According to GGA-PBE, orthorhombic TiWSn$_{4}$ in Fdd2, #43 ((001) in-plane biaxial strain of +3%) has a volume of 23 Å³/atom.
At the PBE+D3(BJ) level, trigonal TiPt$_{2}$S$_{6}$ in P$\bar{3}$m1, #164 shows a volume of 18 Å³/atom.
According to GGA-PBEsol, GeSiO4 in C2 (-1.5% uniaxial strain along [001]) has a volume of 16 Å³/atom.
At the PET-OMat-S (machine-learned potential) level, tetragonal Co$_{2}$ZrSi$_{2}$ in I4/mmm, #139 shows a volume of 14 Å³/atom.